We ran r2SCAN+rVV10 on La8As3P4 [C2/m] and found that its electrons outside the atoms per formula unit is 0.22.